First-principles data

| crystal | symmetry | system | theory | lattice thermal conductivity within one 100 nm grain (a) [W/(m K)] | lattice thermal conductivity within one 100 nm grain (b) [W/(m K)] | lattice thermal conductivity within one 100 nm grain (c) [W/(m K)] |
|---|---|---|---|---|---|---|
| ZnCaSrSbAs | Cmc2_1 | temperature: 300 K | r2SCAN+rVV10 | 1.8 | 0.99 | 1.4 |
| cadmium beryllium oxide Cd2BeO3 | Cmc2_1 | temperature: 600 K | DFT-r2SCAN | 1.8 | 2.0 | 2.6 |
| W2O11P2 | Pnma | temperature: 600 K | DFT-r2SCAN | 1.0 | 2.6 | 1.2 |
| Ba2AlGeP | P21/m | at 300 K | r2SCAN+rVV10 | 0.89 | 2.8 | 0.99 |
| lithium gadolinium oxide LiGdO2 | Pnma | temperature: 300 K | DFT-r2SCAN | 2.7 | 4.2 | 2.3 |
| barium bismuth gallium oxide BaBi2Ga2O7 | C2 | temperature: 600 K | DFT-r2SCAN | 0.89 | 0.79 | 0.71 |
| calcium nickel iridium oxide Ca7NiIr2O12 | R32 | temperature: 300 K | r2SCAN+U | 1.5 | 1.5 | 2.2 |
| yttrium iron aluminum oxide Y2FeAlO6 | P2_1/c | temperature: 300 K | r2SCAN+U | 4.6 | 4.3 | 5.0 |
| rubidium lutetium oxide RbLuO2 | R-3m | temperature: 300 K | DFT-r2SCAN | 8.4 | 8.4 | 3.6 |
| AgCsTeS3 | P2_1/c | temperature: 300 K | r2SCAN+rVV10 | 0.47 | 0.53 | 0.58 |
| CsTiF4 | P4/nmm | at 300 K | r2SCAN+U | 1.6 | 1.6 | 0.59 |
| barium calcium silicide BaCaSi | Pnma | temperature: 600 K | DFT-r2SCAN | 0.70 | 0.90 | 0.81 |
| tin niobate (SnNb2O6) | R3m | temperature: 300 K | DFT-r2SCAN | 1.1 | 1.1 | 1.0 |
| Sr5Se4S | I4/mmm | temperature: 600 K | r2SCAN+rVV10 | 3.9 | 3.9 | 2.6 |
| indium ruthenium oxide InRuO4 | P2_1/c | temperature: 300 K | DFT-r2SCAN | 6.8 | 6.5 | 7.3 |
| AlFeTeO6 | P-31c | temperature: 300 K | r2SCAN+U | 7.9 | 7.9 | 7.2 |